[DFT-r2SCAN] orthorhombic InGa2As3(010) slab (Imm2), 6.2 Å thin film: ionization potential = 5.23 eV
[DFT-HSE06] Sc2InGaO6 (P-3m1), (10-10) surface, 11.7 Å film: ionization potential = 6.33 eV
[DFT-r2SCAN] CuPt-ordered In0.5Ga0.5Sb(11-20) slab, 4.5 Å thin film: ionization potential = 5.05 eV
[DFT-PBEsol] tetragonal ordered Sc0.6Al0.4N(110) slab (I4/mmm), 6.5 Å thin film: ionization potential = 3.65 eV
[r2SCAN+D3(BJ)] Al4P2AsSb (R3m), (11-20) surface, 8.1 Å film: ionization potential = 5.40 eV
[DFT-PBE] BiSbSe2Te, point defect Bi_{Sb}× in a sheet, 20-site supercell: ionization potential = 5.39 eV
[PBE0@PBE] monoclinic LaLuO3(100) slab (P21/m), 11.9 Å thin film: ionization potential = 6.97 eV
[DFT-r2SCAN] ZrGeO4 (Cmmm), (010) surface, 10.1 Å film: ionization potential = 7.17 eV
[HSEsol] SiO2, (001)-oriented slab, thickness of about 9 Å, with substitution of the outermost O by Se: ionization potential = 7.24 eV
[PBEsol+D3(BJ)] orthorhombic ordered Cd0.5Hg0.5Te(110) slab (Pmc21), 4.0 Å thin film: ionization potential = 5.25 eV
[r2SCAN+D4] monoclinic BiSb3Se2Te4 (Cm), two-dimensional structure, layer number N = 1: ionization potential = 5.11 eV
[HSE06@PBE] SnGeO4 (P21/c), (001) surface, 9.8 Å film: ionization potential = 8.82 eV